Formula & Functional & Pd height above the topmost atoms of the clean surface [Å] & Pd displacement from the ideal lattice site [Å] & Nearest-neighbor Pd–Rh distance [Å] & net Bader charge of Pd [e] & Largest host-lattice atomic displacement u_max [Å] \\
\hline
Pd_Rh defect 4.3 Å below the Rh(111) surface & rev-vdW-DF2 & -4.34 & 0.00 & 2.71 & -0.09 & 0.03 \\